Computed values

Ag substituting for one Rh atom at a depth of 2.2 Å in Rh(111) by rev-vdW-DF2 → height of Ag above the clean surface's top atoms -2.16 Å, displacement of Ag from the lattice site 0.00 Å, distance from Ag to the nearest Rh 2.72 Å, Bader charge of Ag 0.06 e, largest displacement of a host atom 0.06 Å
Ag in place of one Ir atom in the top plane of the Ir(111) surface by rev-vdW-DF2 → height of Ag above the clean surface's top atoms 0.43 Å, displacement of Ag from the lattice site 0.43 Å, distance from Ag to the nearest Ir 2.81 Å, Bader charge of Ag 0.12 e, largest displacement of a host atom 0.05 Å
Ag_Co defect at a site 4.0 Å under the (0001) surface of ferromagnetically ordered Co by rev-vdW-DF2 → height of Ag above the clean surface's top atoms -3.91 Å, displacement of Ag from the lattice site 0.06 Å, distance from Ag to the nearest Co 2.53 Å, Bader charge of Ag -0.28 e, change in the slab's magnetic moment -1.6 μB, largest displacement of a host atom 0.13 Å
Ag-doped Cu(110) (one substitutional Ag in the topmost layer) by rev-vdW-DF2 → height of Ag above the clean surface's top atoms 0.31 Å, displacement of Ag from the lattice site 0.31 Å, distance from Ag to the nearest Cu 2.62 Å, Bader charge of Ag -0.10 e, largest displacement of a host atom 0.05 Å